Computed values

According to hybrid DFT (HSE06), a lead-on-aluminum substitution (Pb(Al)) in ordered YIn₀.₅Al₀.₅N₂ in Pm (1 in 4) (remark: doubtful: it includes the strain energy of another functional's geometry) has a substitution energy of 3.7 eV.
According to DFT (LDA), As substituting for Cu in CuBS2 in I-42d (1 in 10) (remark: doubtful: it includes the strain energy of another functional's geometry) has a substitution energy of 4.0 eV.
According to DFT (r2SCAN), a mercury-on-gallium substitution (Hg(Ga)) (5-fold site) in Ga₆Pt₄Ca in P6̄m2 (1 in 18) has a substitution energy of 1.4 eV.
According to DFT (r2SCAN), a tin-on-gallium substitution (Sn(Ga)) (site 2 of 3) in ordered Ga₀.₇₅Al₀.₂₅As₀.₅Sb₀.₅ in P1 (1 in 12) has a substitution energy of 1.3 eV.
According to hybrid DFT (HSE06), a chromium-on-magnesium substitution (Cr(Mg)) in magnesium metasilicate ilmenite (1 in 8) (remark: doubtful: it includes the strain energy of another functional's geometry) has a substitution energy of 2.7 eV.
At the DFT-PBEsol level, a rhenium-on-molybdenum substitution (Re(Mo)) in Co₁₂Mo₂WTi in P6̄m2 (1 in 6) shows a substitution energy of 0.0 eV.
According to DFT (r2SCAN), Ga substituting for In in Mg2HfIn in P4/mmm (1 in 8) has a substitution energy of -0.1 eV.
At the DFT-PBEsol level, a lithium-on-magnesium substitution (Li(Mg)) (site 1 of 2) in YMg₆Ca in P4/mmm (1 in 24) shows a substitution energy of 0.3 eV.